We ran HISS on interstitial O near the interface of amorphous ZrO2 on amorphous Al2O3 (4.4 Å into the amorphous ZrO2 from interface 2, bonded to 2 O + 1 Zr at charge +2, bonded to 3 Zr at charge -2) (remark: one site in one model; the glass itself may hold the carrier; the same calculation in HSE06 missed its lab check) and found that its thermodynamic charge-state transition energy (+2/+1) measured from the valence band top of amorphous ZrO2 is 0.77 eV. We ran TASK on oxygen-vacancy–nitrogen complex near the interface of an amorphous ZrO2 film on amorphous SiO2 (1.2 Å into the amorphous ZrO2 from interface 1) (remark: one site in one model; a metastable level in HSE06; the defect moves or rebonds away from this site; includes a wider rearrangement of the stack; the same calculation in HSE06 missed its lab check) and found that its thermodynamic charge-state transition energy (+2/+1) measured from the valence band top of amorphous ZrO2 is 2.01 eV and its thermodynamic charge-state transition energy (+1/0) measured from the valence band top of amorphous ZrO2 is 1.84 eV.